We ran MS2 on Sr2Si5N8 (space group Pmn21) and found that its cell volume per atom is 12.1 A^3/atom.
We ran r²SCAN0 on L12 TiRh3 and found that its E_form is -0.85 eV per atom.